DFT results

B4P2AsSb (space group Amm2)
functional: PET-OMAD-S+D3(BJ) (machine-learned potential)
lowest zone-center optical phonon frequency (negative if imaginary): 105.7 1/cm

Hg4S3Te (space group P3m1, trigonal)
functional: Stillinger-Weber (force field)
elastic constant C44: 18.51 GPa
Hill-averaged Poisson ratio: 0.355
polycrystalline longitudinal sound velocity: 3.280 km s⁻¹
v_t (polycrystal): 1.555 km s⁻¹
Debye temperature (elastic): 173.7 K

SrAgIn2Sn (space group I4mm)
functional: DFT-HSE06
remark: doubtful: it includes the strain energy of another functional's geometry
E_f: -0.4 eV atom⁻¹

Zr4CN3 (space group R-3m, rhombohedral), pressure: 9 GPa
functional: DFT-PBEsol
remark: without LO-TO splitting
ω_max(Γ): 628 1/cm

ZrIrCoAl (space group F-43m, cubic), -1.2% (001) biaxial strain
functional: SCAN
magnetic moment: 0.2 Bohr magnetons per atom

HfRuIrGa (space group F-43m, cubic)
functional: PET-OMAD-S (machine-learned potential)
polycrystalline longitudinal sound velocity: 4.898 km s⁻¹
v_t (polycrystal): 2.642 km s⁻¹
Debye temperature (elastic): 355.4 K

MoAs2 (space group C2/m), +1.6% biaxial strain in the (001) plane, other dimensions held
functional: DFT-r2SCAN
remark: without LO-TO splitting
ω_max(Γ): 283 1/cm

Pb3CdSe2Te2 (space group R3m, rhombohedral)
functional: rev-vdW-DF2
electron band mass: 0.17 m0

NbMo2 (space group Cmmm, orthorhombic), using the WMo2 cell parameters
functional: DFT-HSE06
near-Fermi-level density of states (DOS, window half-width ≈ 0.2 eV): 0.418 states/eV per atom

Cd5HgSe6 (space group P3m1, trigonal)
functional: r2SCAN+D4
remark: doubtful: it includes the strain energy of another functional's geometry
E_f: -0.6 eV atom⁻¹

PtB (space group P63/mmc, hexagonal)
functional: DFT-PBEsol
near-Fermi-level density of states (DOS, window half-width ≈ 0.2 eV): 0.502 states/eV per atom
Fermi-surface average of v_F: 5.310 10⁵ m/s

VGaFe2 (space group P4/mmm, tetragonal)
functional: DFT-PBEsol
average volume per atom: 11 Å³ per atom